We ran rev-vdW-DF2//r2SCAN+rVV10 on the reaction O-H* + O-AlMe2* → (O)2AlMe* + CH4 (later ligand exchange; following O-H* + AlMe3 → O-AlMe2* + CH4; the grafted Al is bonded to one O and one OH of the surface) on α-cristobalite SiO$_{2}$(101) with a single-silanol density of 4.9 nm⁻² (slab area 1.63 nm² per cell) (remark: r2SCAN+rVV10 missed its lab check on barriers) and found that its activation barrier is 0.56 eV and its reverse barrier (from the adsorbed products) is 1.44 eV.

When the etch step I2(g) → I (on its neighbour I) + I (on the site's own Ge), with the surface's Ge-I parted (the first reaction of I2 near the Ge-Ge back bond of (*Ge)GeI3; once the site has reacted with 2 HI) on (111) surface of germanium with one H atop every top-layer Ge atom (1.25 nm^2 surface supercell) is calculated with HSE06-D3(BJ)//r2SCAN+rVV10 with a ωB97M-V cluster correction (remark: r2SCAN+rVV10 missed its lab check on barriers; another bond may react more easily), the activation barrier (from the adsorbed state) is 1.22 eV and the transition-state energy (relative to the separated reactants) is 0.60 eV.